- Pnma Rh2Si(010) with one adsorbed Cl atom per cell, lateral cell area of 80 Å²: DFT-r2SCAN mean Rh-Cl nearest-neighbour distance for bonds between added atoms and the substrate 2.49 Å
- single Cl atom adsorbed on the fcc Rh(100) surface in each periodic cell, lateral cell area of 116 Å²: DFT-r2SCAN mean Rh-Cl nearest-neighbour distance for bonds between added atoms and the substrate 2.52 Å